Computed values

compound & space group & method & remark & result \\
\hline
FeZr$_{2}$Sc & Pnma & r²SCAN & - & mean spins by Hirshfeld partitioning (Fe) 1.41 μB \\
FeY$_{3}$Ca & Pm$\bar{3}$m & r²SCAN & - & mean spins by Hirshfeld partitioning (Fe) 1.33 μB \\
In$_{2}$FeSc$_{6}$ & P$\bar{6}$2m & r²SCAN & - & mean spins by Hirshfeld partitioning (Fe) 2.09 μB \\
Zr2Mn & P-3m1 & r²SCAN & - & mean spins by Hirshfeld partitioning (Mn) 3.64 μB \\
Ba4CrNb3O12 & Im-3m & r²SCAN & - & mean spins by Hirshfeld partitioning (Cr) 2.53 μB \\
AlCoFeSi & F$\bar{4}$3m & r²SCAN & The state that began with all its spins parallel has moments of quite other sizes, and lies 19 meV per spin above this order in r2SCAN, which is far less than in the model. So its spins don't follow the model, and none of these values can be relied on & mean spins by Hirshfeld partitioning (Fe) 0.66 μB \\
FeHf & Pm$\bar{3}$m & r²SCAN & The state that began with all its spins parallel has lost its moments, and lies 14 meV per spin above this order in r2SCAN, which is far less than parallel spins do in the model. So its spins don't follow the model, and none of these values can be relied on & mean spins by Hirshfeld partitioning (Fe) 0.92 μB \\
CuFeY$_{2}$C & P4/mmm & r²SCAN & - & mean spins by Hirshfeld partitioning (Fe) 2.04 μB \\
CrAg$_{3}$Cl$_{2}$F$_{6}$ & C2/m & r²SCAN & - & mean spins by Hirshfeld partitioning (Cr) 2.18 μB \\
Sc5CoGa2 & Pbam & r²SCAN & - & mean spins by Hirshfeld partitioning (Co) 1.19 μB \\
FeSc$_{3}$ & Cmcm & r²SCAN & - & mean spins by Hirshfeld partitioning (Fe) 1.77 μB \\
MnTiHf & Imma & r²SCAN & - & mean spins by Hirshfeld partitioning (Mn) 2.93 μB \\